formula; symmetry; system; theory; remark; result; observed
TaWPS; Pmm2, No. 25; -; DFT (r2SCAN); -; atomic volume 15.0 Å^3/atom; -
ordered spinel Li2NiGe3O8; -; -; r2SCAN+U; the magnetic order is undecided; net magnetic moment μ 0.14 Bohr magnetons per atom; -
Si2Te; Cmcm; -; r2SCAN+D4; -; "volumetric mass density 3.91 g/cc; E_hull (compound itself excluded from the hull) 56 meV atom⁻¹; total density of states (TDOS) at E_F 0.07 per eV per atom"; -
Nb8V2Tc4O7; P4/mmm, No. 123; -; DFT (r2SCAN); -; atomic volume 13.0 Å^3/atom; -
Sc7B10S2; P-6m2; -; DFT (r2SCAN); -; incompressibility 171 GPa; -
Ti2Nb2Te; P4/nmm; -; r2SCAN+rVV10; -; formation energy per atom -0.27 eV/atom; -
Fe4Co3Ni; Im-3m; -; DFT (r2SCAN); -; "volumetric mass density 8.34 g/cc; E_hull (compound itself excluded from the hull) 43 meV atom⁻¹; cohesive energy of the solid 4.84 eV/atom; total density of states (TDOS) at E_F 0.77 per eV per atom"; -
KTaO3; Fd-3m; -; r2SCAN, of the electrons alone, at long wavelengths; -; "birefringence Δn 0.000; refractive index 2.009"; KTaO3 (Pm-3m): refractive index 2.216 (single crystal)
SmNiH3; Cmcm; (010) surface; DFT (r2SCAN); -; E_vac − E_F 2.76 eV; -
NbV2; Fd-3m, No. 227; -; r2SCAN+rVV10; -; "volumetric mass density 7.19 g/cc; E_hull (compound itself excluded from the hull) 14 meV atom⁻¹; cohesive energy of the solid 5.56 eV/atom; total density of states (TDOS) at E_F 1.73 per eV per atom"; -
Rb3LiCl4; R-3c, No. 167; element: Li; BSE on r2SCAN; -; "BSE core-exciton binding energy of the first Li K-edge peak 2.7 eV; linear dichroism at the Li 1s absorption edge 21.60 Mb"; -
Ba2AgP; Fm-3m, No. 225; -; r2SCAN+rVV10; -; incompressibility 39 GPa; -